Simulation summary

Within r2SCAN meta-GGA, orthorhombic NaHf<sub>4</sub>N<sub>5</sub> (Immm) is found to have a formation energy per atom of -1.8 eV per atom.
Within r2SCAN+rVV10, KSr2Cr4P4 (C2/m) is found to have a site magnetic moment (max.) of 2.79 μB, a spontaneous magnetization of 0.00 T, an unsigned degree of spin polarisation at E<sub>F</sub> of 0.00 % and an energy gain of the FM state over the most stable alternative spin configuration of -157 meV per magnetic atom.